Compound, Symmetry, Case, Method, Remark, Result, experimental value
Zr4Ta2Si3C2, C2, -, BEEF-vdW, -, cell volume per atom 17.0 Å^3/atom, -
Y2Ni2Se, R-3m, -, BEEF-vdW, -, mean density of states in a window of roughly ±0.2 eV centred on E_F 0.841 states/eV per atom; spin polarisation near the Fermi level -9.01 %; largest atomic spin magnetic moment 0.095 μ_B, -
KNaLiRhH6, F-43m, -, mBEEF, -, CBM effective mass 0.66 m_0, -
(110) FrRbMnF6 surface, F-43m, slab thickness = 12.5 Å, r²SCAN+rVV10, -, largest atomic spin magnetic moment 2.564 μ_B, -
(100) SrCu2SiS4 surface, I-42m, slab thickness = 9.2 Å, SG4, -, electron affinity 3.34 eV, -
SrSiAs2, -, "thin (110)-oriented layer, thickness ≈ 10 Å, indices referred to the ordered cell, Sb substituted for the outermost As", HSE06, -, calculated min. direct gap 1.702 eV, -
MgRhNiIn, F-43m, -, r²SCAN+rVV10, -, E_f -0.38 eV atom⁻¹, -
L12 NbRh3, -, -, SG4, -, mean density of states in a window of roughly ±0.4 eV centred on E_F 0.624 states/eV per atom, -
(11-20) MgCd3STe3 surface, R3m, slab thickness = 11.2 Å, PBEsol, -, surface energy σ 0.27 J/m², -
Ca3MgIn12, P4/mmm, "neutral calcium self-interstitial, supercell of 32 atoms", r2SCAN, -, maximum change in position of a host atom 3.809 Å, -
CsClF2, R-3m, "neutral chlorine vacancy, supercell of 32 atoms", WC, -, calculated widest gap in the density of states around E_F 3.664 eV; calculated gap between the highest occupied and lowest unoccupied levels 0.000 eV, -
ScPd5Ag2, I4/mmm, "(100) surface, 6.0 Å film", r2SCAN, -, surface energy σ 1.55 J/m², -
Mg3Cu8In, Cm, "Li substituting for Cu (site 1 of 4), 1 in 24", HSE06, -, mean density of states in a window of roughly ±0.4 eV centred on E_F 0.328 states/eV per atom, -
(0001) hexagonal LaH3O3 surface, -, slab thickness = 7.6 Å, r2SCAN, -, surface energy σ 0.66 J/m², -
Sc2NiZn3, R-3m, "neutral Sc-on-Zn antisite, 24-atom cell, from the pure elements", WC, doubtful: it includes the strain energy of another functional's geometry, formation enthalpy 0.64 eV, -
γ-tellurium dioxide, -, "vanadium replacing tellurium, 1 out of 8", r2SCAN, -, "a-axis length 4.287 Å; lattice constant b 5.084 Å; c-axis lattice parameter 8.643 Å; ⟨d_NN⟩ (dopant site, 4-fold coordination) 1.831 Å; relative change in mean atomic volume -1.093 %", -
(100) UPTe surface, I4/mmm, slab thickness = 8.0 Å, rVV10, -, mean density of states in a window of roughly ±0.2 eV centred on E_F 1.240 states/eV per atom; spin polarisation near the Fermi level 59.06 %; largest atomic spin magnetic moment 1.520 μ_B, -
Cu2MoSe4, I-42m, "free-standing 2D crystal, 2-layer-thick film", optPBE-vdW, -, hole conductivity effective mass (directional harmonic mean) 0.534 m_0, -
Tl2CuCl2Br2, I4/mmm, -, OFR2, -, mean density of states in a window of roughly ±0.4 eV centred on E_F 0.370 states/eV per atom, -
HfTi7S8, P-6m2, -, PET-OMAD-S (machine-learned potential), -, cell volume per atom 14.6 Å^3/atom, -
BaSr3Cu4O6, P1, -, r2SCAN, -, CBM effective mass 0.85 m_0, -
juangodoyite Na2CuC2O6, P21/c, -, r2SCAN, -, largest atomic spin magnetic moment 0.639 μ_B, -
SrSb2, P21/m, "Zr substituting for Sr, 1 in 8", r2SCAN, -, mean density of states in a window of roughly ±0.4 eV centred on E_F 0.304 states/eV per atom, -
GaAl5P6, P31m, "neutral aluminum vacancy (site 1 of 2), 36-atom cell, chemical potentials of the pure elements", r2SCAN, doubtful, formation enthalpy 5.42 eV, -
cubic hafnium(IV) nitride, I-43d, "lanthanum replacing hafnium, 1 out of 12", r2SCAN, -, calculated widest gap in the density of states around E_F 1.349 eV; calculated gap between the highest occupied and lowest unoccupied levels 0.000 eV, "undoped Hf3N4 (cubic Th3P4 type, I-43d): band gap = 1.8 eV (nearly direct; spectroscopy combined with theory, soft X-ray spectroscopy)"
(11-20) Ti4C2SSe surface, P-6m2, slab thickness = 6.4 Å, LDA, doubtful: it includes the strain energy of another functional's geometry, surface energy σ 2.54 J/m², -
Pd2B, Pnnm, "Ti substituting for Pd, 1 in 16", r2SCAN, -, "a-axis length 4.734 Å; lattice constant b 5.153 Å; c-axis lattice parameter 3.145 Å; ⟨d_NN⟩ (dopant site, 3-fold coordination) 2.277 Å; relative change in mean atomic volume 0.741 %", -
BeZn2S3, Imm2, "(010) surface, 5.5 Å film", LDA, -, electron affinity 3.59 eV, -
Ta3Si, P1, "Nb substituting for Ta (4-fold site), 1 in 24", HSE06, -, mean density of states in a window of roughly ±0.4 eV centred on E_F 0.476 states/eV per atom, -
(010) Zr2CrN3 surface, Immm, slab thickness = 9.0 Å, HISS, doubtful: it includes the strain energy of another functional's geometry, surface energy σ 1.23 J/m², -
YPtSi, Pnma, "hafnium replacing yttrium, 1 out of 8", PBEsol, -, substitutional energy 0.64 eV, -
MgSc3Pt2, Pmc21, "neutral magnesium on the platinum site (next to 4 Mg and 5 Sc), 24-atom cell, chemical potentials of the pure elements", PET-OMAD-S (machine-learned potential), -, formation enthalpy 3.23 eV, -